First-principles data

SrPbGe2O6 (P4/mmm), neutral Ge vacancy, 30-atom cell by DFT-PBEsol -> average outward movement of the atoms coordinating the defect site 0.241 Å, maximum change in position of a host atom 0.878 Å
Hf2N2ClBr (R3m), neutral Hf vacancy (site 2 of 2), 24-atom cell by PBE+D3(BJ) -> average outward movement of the atoms coordinating the defect site 0.145 Å, maximum change in position of a host atom 0.168 Å
triclinic BiSb3S2Te4 (P1), neutral Te-on-Sb antisite defect (Te_Sb) (site 2 of 3), 30-atom cell by DFT (LDA) -> average outward movement of the atoms coordinating the defect site 0.113 Å, maximum change in position of a host atom 0.369 Å
delta′-niobium mononitride, neutral N vacancy (V_N), 36-atom cell by DFT-r2SCAN -> average outward movement of the atoms coordinating the defect site 0.009 Å, maximum change in position of a host atom 0.035 Å
rhombohedral ScGaAl2Se6 (R3), neutral Ga-on-Al antisite defect (Ga_Al) (site 1 of 2), 40-atom cell by DFT-r2SCAN -> average outward movement of the atoms coordinating the defect site 0.032 Å, maximum change in position of a host atom 0.047 Å
orthorhombic Ba2Sr2MoRuO8 (Amm2), neutral Ba-on-Sr antisite defect (Ba_Sr) (site 2 of 2), 28-atom cell by DFT-PBE -> average outward movement of the atoms coordinating the defect site 0.047 Å, maximum change in position of a host atom 0.093 Å
Re2RuPtSi2 (Pmn21), neutral Si vacancy (next to 3 Pt, 5 Re and 1 Ru), 24-atom cell by DFT-PBEsol -> average outward movement of the atoms coordinating the defect site -0.123 Å, maximum change in position of a host atom 0.517 Å
MgSiO3 (C2/m), neutral O vacancy (next to 1 Mg and 2 Si), 30-atom cell by DFT-PBEsol -> average outward movement of the atoms coordinating the defect site -0.038 Å, maximum change in position of a host atom 0.112 Å
triclinic MnZnO2 (P1), neutral Zn vacancy (V_Zn) (site 2 of 2), 32-atom cell by DFT-PBE -> average outward movement of the atoms coordinating the defect site 0.347 Å, maximum change in position of a host atom 0.403 Å
monoclinic Hg2Zn3S5 (Cm), neutral S vacancy (V_S) (site 3 of 5), 30-atom cell by DFT-r2SCAN -> average outward movement of the atoms coordinating the defect site -0.181 Å, maximum change in position of a host atom 0.710 Å
Cd2SeTe (P-4m2), neutral Te vacancy, under +2% of biaxial strain in the (001) plane, 32-atom cell by DFT-PBEsol -> average outward movement of the atoms coordinating the defect site -0.131 Å, maximum change in position of a host atom 0.864 Å
monoclinic Sc3Al2N5 (C2/m), neutral N vacancy (V_N) (next to 3 Al and 3 Sc), 30-atom cell by DFT-PBEsol -> average outward movement of the atoms coordinating the defect site 0.074 Å, maximum change in position of a host atom 0.094 Å